DFT results

Within constrained RPA (on PBEsol's bands without spin), tetragonal RbCrCl₃ (P4/mbm) is found to have a constrained-RPA on-site interaction U for the frontier d manifold of 4.5 eV, an intra-atomic exchange parameter J_cRPA for the frontier d states of 0.45 eV, a U_cRPA/W for the frontier d states of 1.58 and an energy cost of moving an electron between two ions divided by the hopping broadening of its orbitals of 1.43.
RbRuO4 (Pnma) (bands: r2scan) was studied in constrained RPA (on r²SCAN's bands without spin), where its constrained-RPA on-site interaction U for the frontier d manifold equals 4.4 eV, its intra-atomic exchange parameter J_cRPA for the frontier d states equals 0.22 eV, its U_cRPA/W for the frontier d states equals 9.99 and its energy cost of moving an electron between two ions divided by the hopping broadening of its orbitals equals 9.29.
orthorhombic VBr₂Cl (Fddd) (bands: r2scan) was studied in constrained RPA (on r²SCAN's bands without spin), where its constrained-RPA on-site interaction U for the frontier d manifold equals 3.5 eV, its intra-atomic exchange parameter J_cRPA for the frontier d states equals 0.42 eV, its U_cRPA/W for the frontier d states equals 4.78 and its energy cost of moving an electron between two ions divided by the hopping broadening of its orbitals equals 3.02.
cubic ZrVF₆ (Fm3̄m) (bands: r2scan) was studied in constrained RPA (on r²SCAN's bands without spin), where its constrained-RPA on-site interaction U for the frontier d manifold equals 5.0 eV, its intra-atomic exchange parameter J_cRPA for the frontier d states equals 0.47 eV, its U_cRPA/W for the frontier d states equals 11.80 and its energy cost of moving an electron between two ions divided by the hopping broadening of its orbitals equals 13.09.
Within constrained RPA (on PBEsol's bands without spin), KMo2N2F5 (I4/mmm) is found to have a constrained-RPA on-site interaction U for the frontier d manifold of 4.5 eV, a U_cRPA/W for the frontier d states of 2.79 and an energy cost of moving an electron between two ions divided by the hopping broadening of its orbitals of 2.96.
tetragonal CuSeO₄ (cupric selenate) (P4/n) was studied in constrained RPA (on PBEsol's bands without spin), where its constrained-RPA on-site interaction U for the frontier d manifold equals 3.3 eV, its U_cRPA/W for the frontier d states equals 4.73 and its energy cost of moving an electron between two ions divided by the hopping broadening of its orbitals equals 5.76.
monoclinic CrO(SO₄) (C2/c) was studied in constrained RPA (on PBEsol's bands without spin), where its constrained-RPA on-site interaction U for the frontier d manifold equals 3.4 eV, its intra-atomic exchange parameter J_cRPA for the frontier d states equals 0.39 eV, its U_cRPA/W for the frontier d states equals 1.30 and its energy cost of moving an electron between two ions divided by the hopping broadening of its orbitals equals 0.99.
Within constrained RPA (on r²SCAN's bands without spin), TiIBr2 (Cmcm) (bands: r2scan) is found to have a constrained-RPA on-site interaction U for the frontier d manifold of 2.7 eV, an intra-atomic exchange parameter J_cRPA for the frontier d states of 0.37 eV, a U_cRPA/W for the frontier d states of 2.68 and an energy cost of moving an electron between two ions divided by the hopping broadening of its orbitals of 2.06.
monoclinic CuF₂·2H₂O (C2/m) was studied in constrained RPA (on PBEsol's bands without spin), where its constrained-RPA on-site interaction U for the frontier d manifold equals 4.9 eV, its U_cRPA/W for the frontier d states equals 5.63 and its energy cost of moving an electron between two ions divided by the hopping broadening of its orbitals equals 5.91.
Li2CoBr2Cl2 (Cmmm) (bands: r2scan) was studied in constrained RPA (on r²SCAN's bands without spin), where its constrained-RPA on-site interaction U for the frontier d manifold equals 4.8 eV, its intra-atomic exchange parameter J_cRPA for the frontier d states equals 0.54 eV, its U_cRPA/W for the frontier d states equals 2.15 and its energy cost of moving an electron between two ions divided by the hopping broadening of its orbitals equals 7.01.
Cu2V2O7 (C2/m) was studied in constrained RPA (on PBEsol's bands without spin), where its constrained-RPA on-site interaction U for the frontier d manifold equals 2.3 eV, its U_cRPA/W for the frontier d states equals 2.53 and its energy cost of moving an electron between two ions divided by the hopping broadening of its orbitals equals 2.09.
MgRhF7 (Imma) was studied in constrained RPA (on PBEsol's bands without spin), where its constrained-RPA on-site interaction U for the frontier d manifold equals 4.5 eV, its intra-atomic exchange parameter J_cRPA for the frontier d states equals 0.24 eV, its U_cRPA/W for the frontier d states equals 10.25 and its energy cost of moving an electron between two ions divided by the hopping broadening of its orbitals equals 11.04.
Within constrained RPA (on r²SCAN's bands without spin), V4TeS8Br4 (Pmmn) (bands: r2scan) is found to have a constrained-RPA on-site interaction U for the frontier d manifold of 2.3 eV, an intra-atomic exchange parameter J_cRPA for the frontier d states of 0.32 eV and a U_cRPA/W for the frontier d states of 1.32.
Within constrained RPA (on r²SCAN's bands without spin), monoclinic CuSe₂O₅ (copper(II) diselenite) (C2/c) (bands: r2scan) is found to have a constrained-RPA on-site interaction U for the frontier d manifold of 3.4 eV, a U_cRPA/W for the frontier d states of 3.97 and an energy cost of moving an electron between two ions divided by the hopping broadening of its orbitals of 3.44.
Within constrained RPA (on r²SCAN's bands without spin), orthorhombic MoBr₂Cl (Fddd) (bands: r2scan) is found to have a constrained-RPA on-site interaction U for the frontier d manifold of 3.0 eV, an intra-atomic exchange parameter J_cRPA for the frontier d states of 0.31 eV, a U_cRPA/W for the frontier d states of 2.57 and an energy cost of moving an electron between two ions divided by the hopping broadening of its orbitals of 2.90.
Within constrained RPA (on r²SCAN's bands without spin), tetragonal VO₂ (vanadium(IV) oxide) (P4/nmm) (bands: r2scan) is found to have a constrained-RPA on-site interaction U for the frontier d manifold of 3.5 eV, a U_cRPA/W for the frontier d states of 1.64 and an energy cost of moving an electron between two ions divided by the hopping broadening of its orbitals of 1.76.
tetragonal KCuAlF₆ (P4mm) (bands: r2scan) was studied in constrained RPA (on r²SCAN's bands without spin), where its constrained-RPA on-site interaction U for the frontier d manifold equals 5.3 eV, its intra-atomic exchange parameter J_cRPA for the frontier d states equals 0.60 eV, its U_cRPA/W for the frontier d states equals 2.58 and its energy cost of moving an electron between two ions divided by the hopping broadening of its orbitals equals 3.66.